| Formula | Case | Theory | Remark | Minimum segregation energy over all sites, relative to a substitutional site in bulk Si (negative if bound) [eV] |
|---|---|---|---|---|
| As substituting for Si at the Σ9 (221)[1-10] symmetric tilt grain boundary in diamond-cubic Si | charge 0, GB area of 1.33 nm² per solute atom | GGA-PBEsol | not checked against measurements; a carrier is delocalized, so it depends on the cell's size | -0.16 |